formula, symmetry, functional, result
CZTS, I-4, r²SCAN's bands fitted to HSE06's (with spin-orbit coupling), bandgap of the input band structure (HSE06 with SOC) 1.31 eV
Cd3SeS2, Cmc21, HSE06, calculated energy gap 2.00 eV